Relaxed structures from a DFT study of RhCl(PF3)2 adsorbed on Rh(111) precovered with 5.1 O per nm²

They can include metastable forms and reference structures, such as a clean host or a free molecule. Learned potentials proposed many of the starting structures, and made any amorphous part.

A slab (ClF6O8P2Rh101), relaxed in rev-vdW-DF2 with the first 50 atoms held:
118
Lattice="13.4753 0 0 -6.7377 11.67 0 0 0 25" pbc="T T F"
Rh 0 1.556 6
Rh 2.695 1.556 6
Rh 5.39 1.556 6
Rh 8.085 1.556 6
Rh 10.78 1.556 6
Rh -1.347 3.89 6
Rh 1.348 3.89 6
Rh 4.043 3.89 6
Rh 6.738 3.89 6
Rh 9.433 3.89 6
Rh -2.695 6.224 6
Rh 0 6.224 6
Rh 2.695 6.224 6
Rh 5.39 6.224 6
Rh 8.085 6.224 6
Rh -4.043 8.558 6
Rh -1.347 8.558 6
Rh 1.348 8.558 6
Rh 4.043 8.558 6
Rh 6.738 8.558 6
Rh -5.39 10.892 6
Rh -2.695 10.892 6
Rh 0 10.892 6
Rh 2.695 10.892 6
Rh 5.39 10.892 6
Rh 1.348 0.778 8.2
Rh 4.043 0.778 8.2
Rh 6.738 0.778 8.2
Rh 9.433 0.778 8.2
Rh 12.128 0.778 8.2
Rh 0 3.112 8.2
Rh 2.695 3.112 8.2
Rh 5.39 3.112 8.2
Rh 8.085 3.112 8.2
Rh 10.78 3.112 8.2
Rh -1.347 5.446 8.2
Rh 1.348 5.446 8.2
Rh 4.043 5.446 8.2
Rh 6.738 5.446 8.2
Rh 9.433 5.446 8.2
Rh -2.695 7.78 8.2
Rh 0 7.78 8.2
Rh 2.695 7.78 8.2
Rh 5.39 7.78 8.2
Rh 8.085 7.78 8.2
Rh -4.043 10.114 8.2
Rh -1.347 10.114 8.2
Rh 1.348 10.114 8.2
Rh 4.043 10.114 8.2
Rh 6.738 10.114 8.2
Rh -2.695 4.667 10.32
Rh 1.356 7.013 10.348
Rh -0.002 9.336 10.335
Rh 5.391 9.334 10.338
Rh 8.084 9.334 10.341
Rh -1.348 11.667 10.328
Rh 4.046 11.668 10.342
Rh 1.341 2.345 10.365
Rh 4.049 2.335 10.371
Rh 6.743 2.33 10.395
Rh 9.431 2.34 10.355
Rh 12.119 2.336 10.393
Rh -0.01 4.665 10.352
Rh 2.702 4.667 10.366
Rh 5.37 4.654 10.38
Rh 8.085 4.665 10.352
Rh -1.347 6.993 10.392
Rh 4.049 7.005 10.398
Rh 6.729 7.01 10.363
Rh 9.419 6.995 10.401
Rh -2.689 9.33 10.39
Rh 2.695 9.35 10.396
Rh -6.735 11.663 10.393
Rh -4.046 11.667 10.363
Rh 1.332 11.666 10.365
Rh 2.665 1.555 12.494
Rh 10.809 1.516 12.598
Rh -0.029 1.551 12.575
Rh 5.411 1.589 12.569
Rh 8.109 1.6 12.606
Rh 4.025 3.836 12.629
Rh -1.379 3.855 12.586
Rh 1.314 3.89 12.63
Rh 6.762 3.858 12.598
Rh 9.44 3.91 12.588
Rh 0.024 6.211 12.56
Rh 2.724 6.234 12.597
Rh 5.364 6.191 12.603
Rh 8.035 6.209 12.571
Rh -2.694 6.253 12.61
Rh -3.999 8.523 12.602
Rh -1.365 8.497 12.609
Rh 4.002 8.527 12.587
Rh 1.374 8.595 12.583
Rh -5.365 10.918 12.586
Rh -2.703 10.922 12.57
Rh 2.676 10.934 12.572
Rh 5.398 10.909 12.599
Rh 6.731 8.566 12.696
Rh -0.022 10.882 12.713
O 5.286 0.097 13.838
O -2.696 4.68 13.826
O 6.72 5.422 13.85
O 1.357 5.495 13.838
O 0.004 9.198 13.849
O -5.267 9.377 13.826
O 5.258 9.39 13.831
O 9.439 0.798 13.856
Rh 1.448 2.224 14.676
Cl 3.643 3.422 14.926
F -3.806 11.18 15.731
F -0.462 4.632 15.864
P 1.74 0.499 15.984
P -0.038 3.13 16.02
F 12.008 2.475 16.077
F -6.166 11.137 16.162
F 2.023 0.789 17.504
F 0.262 3.145 17.566

A slab (ClF6O8P2Rh101), relaxed in rev-vdW-DF2 with the first 50 atoms held:
118
Lattice="13.4753 0 0 -6.7377 11.67 0 0 0 25" pbc="T T F"
Rh 0 1.556 6
Rh 2.695 1.556 6
Rh 5.39 1.556 6
Rh 8.085 1.556 6
Rh 10.78 1.556 6
Rh -1.347 3.89 6
Rh 1.348 3.89 6
Rh 4.043 3.89 6
Rh 6.738 3.89 6
Rh 9.433 3.89 6
Rh -2.695 6.224 6
Rh 0 6.224 6
Rh 2.695 6.224 6
Rh 5.39 6.224 6
Rh 8.085 6.224 6
Rh -4.043 8.558 6
Rh -1.347 8.558 6
Rh 1.348 8.558 6
Rh 4.043 8.558 6
Rh 6.738 8.558 6
Rh -5.39 10.892 6
Rh -2.695 10.892 6
Rh 0 10.892 6
Rh 2.695 10.892 6
Rh 5.39 10.892 6
Rh 1.348 0.778 8.2
Rh 4.043 0.778 8.2
Rh 6.738 0.778 8.2
Rh 9.433 0.778 8.2
Rh 12.128 0.778 8.2
Rh 0 3.112 8.2
Rh 2.695 3.112 8.2
Rh 5.39 3.112 8.2
Rh 8.085 3.112 8.2
Rh 10.78 3.112 8.2
Rh -1.347 5.446 8.2
Rh 1.348 5.446 8.2
Rh 4.043 5.446 8.2
Rh 6.738 5.446 8.2
Rh 9.433 5.446 8.2
Rh -2.695 7.78 8.2
Rh 0 7.78 8.2
Rh 2.695 7.78 8.2
Rh 5.39 7.78 8.2
Rh 8.085 7.78 8.2
Rh -4.043 10.114 8.2
Rh -1.347 10.114 8.2
Rh 1.348 10.114 8.2
Rh 4.043 10.114 8.2
Rh 6.738 10.114 8.2
Rh -0.001 0.003 10.313
Rh 4.053 2.332 10.347
Rh 6.736 2.334 10.321
Rh 9.424 2.334 10.337
Rh -4.042 7.004 10.327
Rh 1.346 6.99 10.35
Rh -2.703 9.339 10.338
Rh 2.685 -0.001 10.406
Rh 10.796 0.015 10.373
Rh -1.34 2.337 10.378
Rh 1.348 2.339 10.377
Rh -2.692 4.675 10.363
Rh -0.004 4.663 10.372
Rh 2.695 4.672 10.354
Rh 5.391 4.663 10.401
Rh 8.088 4.66 10.395
Rh -1.353 7.007 10.386
Rh 4.038 7.007 10.358
Rh 6.746 6.997 10.355
Rh -0.002 9.345 10.371
Rh 2.704 9.337 10.37
Rh 5.387 9.341 10.372
Rh 8.087 9.329 10.43
Rh -1.338 11.664 10.404
Rh 1.342 11.669 10.377
Rh 2.681 6.262 12.502
Rh 1.321 8.528 12.523
Rh 2.713 10.935 12.512
Rh -0.004 1.529 12.573
Rh 5.386 1.54 12.602
Rh 8.069 1.543 12.583
Rh 2.744 1.582 12.587
Rh 10.727 1.57 12.588
Rh 4.014 3.942 12.591
Rh 6.719 3.941 12.598
Rh 9.444 3.88 12.565
Rh 5.372 6.202 12.598
Rh 8.077 6.185 12.59
Rh -2.714 6.261 12.561
Rh -0.011 6.263 12.589
Rh 6.683 8.545 12.577
Rh -1.311 8.555 12.595
Rh -5.418 10.901 12.594
Rh -2.723 10.941 12.587
Rh 0.027 10.88 12.611
Rh 5.35 10.942 12.596
Rh -1.353 3.889 12.692
Rh 1.332 3.884 12.693
Rh -4.12 8.602 12.726
Rh 3.991 8.596 12.721
O 6.734 2.362 13.8
O 9.404 6.908 13.838
O -2.596 9.406 13.814
O 6.714 11.665 13.84
O 2.76 3.099 13.881
O 10.695 3.082 13.877
O -0.007 4.788 13.882
O 5.382 7.744 13.866
Rh 2.388 9.519 14.654
Cl 0.305 10.789 14.946
F 2.616 6.339 15.425
F 10.778 0.437 15.825
P 2.018 7.736 15.874
P 3.752 10.573 16.023
F 0.533 7.283 16.121
F 5.228 10.058 16.165
F 2.523 7.698 17.365
F 3.374 10.615 17.551

A slab (ClF6O8P2Rh101), relaxed in rev-vdW-DF2 with the first 50 atoms held:
118
Lattice="13.4753 0 0 -6.7377 11.67 0 0 0 25" pbc="T T F"
Rh 0 1.556 6
Rh 2.695 1.556 6
Rh 5.39 1.556 6
Rh 8.085 1.556 6
Rh 10.78 1.556 6
Rh -1.347 3.89 6
Rh 1.348 3.89 6
Rh 4.043 3.89 6
Rh 6.738 3.89 6
Rh 9.433 3.89 6
Rh -2.695 6.224 6
Rh 0 6.224 6
Rh 2.695 6.224 6
Rh 5.39 6.224 6
Rh 8.085 6.224 6
Rh -4.043 8.558 6
Rh -1.347 8.558 6
Rh 1.348 8.558 6
Rh 4.043 8.558 6
Rh 6.738 8.558 6
Rh -5.39 10.892 6
Rh -2.695 10.892 6
Rh 0 10.892 6
Rh 2.695 10.892 6
Rh 5.39 10.892 6
Rh 1.348 0.778 8.2
Rh 4.043 0.778 8.2
Rh 6.738 0.778 8.2
Rh 9.433 0.778 8.2
Rh 12.128 0.778 8.2
Rh 0 3.112 8.2
Rh 2.695 3.112 8.2
Rh 5.39 3.112 8.2
Rh 8.085 3.112 8.2
Rh 10.78 3.112 8.2
Rh -1.347 5.446 8.2
Rh 1.348 5.446 8.2
Rh 4.043 5.446 8.2
Rh 6.738 5.446 8.2
Rh 9.433 5.446 8.2
Rh -2.695 7.78 8.2
Rh 0 7.78 8.2
Rh 2.695 7.78 8.2
Rh 5.39 7.78 8.2
Rh 8.085 7.78 8.2
Rh -4.043 10.114 8.2
Rh -1.347 10.114 8.2
Rh 1.348 10.114 8.2
Rh 4.043 10.114 8.2
Rh 6.738 10.114 8.2
Rh -0.002 0.006 10.31
Rh 4.053 2.331 10.347
Rh 6.736 2.332 10.319
Rh -2.69 4.671 10.349
Rh -4.044 7.013 10.346
Rh -2.701 9.341 10.325
Rh 2.69 0.003 10.41
Rh 8.081 0.001 10.384
Rh 10.795 0.013 10.372
Rh -1.341 2.336 10.374
Rh 1.349 2.34 10.379
Rh 9.424 2.344 10.369
Rh -0.003 4.662 10.372
Rh 2.697 4.672 10.353
Rh 5.39 4.663 10.398
Rh 8.082 4.656 10.385
Rh -1.356 6.996 10.396
Rh 1.343 6.99 10.352
Rh 4.041 7.006 10.357
Rh 6.747 6.993 10.367
Rh -0.008 9.34 10.378
Rh 2.702 9.336 10.37
Rh 5.387 9.34 10.374
Rh 8.073 9.346 10.4
Rh -1.335 11.659 10.401
Rh 2.686 6.263 12.504
Rh 1.322 8.525 12.522
Rh 2.715 10.926 12.513
Rh 0 1.52 12.572
Rh 5.385 1.525 12.6
Rh 2.745 1.58 12.59
Rh 8.072 1.555 12.588
Rh 10.729 1.556 12.569
Rh 4.019 3.943 12.59
Rh 6.688 3.902 12.593
Rh 5.381 6.195 12.594
Rh 8.098 6.221 12.58
Rh -2.723 6.253 12.568
Rh -0.014 6.263 12.591
Rh -1.341 8.534 12.598
Rh 6.741 8.518 12.588
Rh -4.098 8.604 12.595
Rh -5.423 10.896 12.588
Rh -2.715 10.942 12.6
Rh 0.024 10.869 12.613
Rh 5.355 10.931 12.594
Rh -1.302 3.859 12.699
Rh 1.347 3.888 12.689
Rh 9.443 3.909 12.688
Rh 4.005 8.593 12.718
O 6.723 2.337 13.815
O -2.697 9.35 13.794
O 6.722 11.657 13.841
O 10.789 3.01 13.881
O 2.769 3.098 13.881
O 0.017 4.8 13.889
O 9.422 5.563 13.869
O 5.402 7.74 13.857
Rh 2.393 9.507 14.654
Cl 0.293 10.756 14.946
F 2.634 6.329 15.427
F 10.795 0.423 15.817
P 2.033 7.724 15.878
P 3.757 10.563 16.023
F 0.55 7.267 16.13
F 5.228 10.038 16.177
F 2.544 7.689 17.367
F 3.369 10.619 17.548
